orthorhombic TaPt [Pmma, orthorhombic], +1% uniaxial deformation along [001]
functional: DFT (r2SCAN)
maximum distance from Ta to its first-shell neighbors: 2.952 Å
average strain perpendicular to the loading direction: -0.267 %